Computed values

## gaseous In(SiH3), name: (silyl)indium
ωB97M-V//ωB97X-D3(BJ) results
root-mean-square radius of the orbital emptied by vertical ionization: 2.2 Å

## gaseous Si(NEtMe)(OMe)2, name: (ethylmethylamido)dimethoxosilicon
ωB97M-V//ωB97X-D3(BJ) results
root-mean-square radius of the orbital emptied by vertical ionization: 1.8 Å

## gaseous Si(NMe2)3, name: tris(dimethylamido)silicon
ωB97M-V//ωB97X-D3(BJ) results
root-mean-square radius of the orbital emptied by vertical ionization: 1.9 Å

## gaseous Sb(CF3)Cl2, name: dichloro(trifluoromethyl)antimony
ωB97M-V//ωB97X-D3(BJ) results
root-mean-square radius of the orbital emptied by vertical ionization: 2.1 Å

## gaseous SiF2(NCO), name: difluoro(isocyanato)silicon
ωB97M-V//ωB97X-D3(BJ) results
root-mean-square radius of the orbital emptied by vertical ionization: 1.7 Å

## gaseous Ge(SiMe3)Cl3, name: trichloro(trimethylsilyl)germane
ωB97M-V//ωB97X-D3(BJ) results
root-mean-square radius of the orbital emptied by vertical ionization: 2.4 Å

## gaseous Ga(CF3)2, name: bis(trifluoromethyl)gallium
ωB97M-V//ωB97X-D3(BJ) results
root-mean-square radius of the orbital emptied by vertical ionization: 1.8 Å

## gaseous Ru(CO)3(tBu-dad), name: tricarbonyl(1,4-di-tert-butyl-1,4-diazabutadiene)ruthenium
ωB97M-V//ωB97X-D3(BJ) results
root-mean-square radius of the orbital emptied by vertical ionization: 2.0 Å

## gaseous Sn(SiMe3)Cl3, name: trichloro(trimethylsilyl)tin
ωB97M-V//ωB97X-D3(BJ) results
root-mean-square radius of the orbital emptied by vertical ionization: 2.5 Å

## gaseous InCl(OtBu), name: (tert-butoxo)chloroindium
ωB97M-V//ωB97X-D3(BJ) results
root-mean-square radius of the orbital emptied by vertical ionization: 2.1 Å

## gaseous InMe(vinyl), name: methyl(vinyl)indium
ωB97M-V//ωB97X-D3(BJ) results
root-mean-square radius of the orbital emptied by vertical ionization: 2.0 Å

## gaseous Al(NCO)2, name: bis(isocyanato)aluminium
ωB97M-V//ωB97X-D3(BJ) results
root-mean-square radius of the orbital emptied by vertical ionization: 1.8 Å